DFT results

ScAg5F8 (I-4) was studied in r2SCAN shifted to the HSE06 gap, where its theoretical absorption onset energy minus bandgap equals 0.75 eV, its E_onset (direct absorption, α = 10/μm) equals 4.96 eV, its direct optical absorption coefficient α at λ = 589 nm equals 0.00 per μm and its limiting efficiency of a 0.5-micrometre-thick solar cell based on the direct absorption spectrum equals 3.6 %.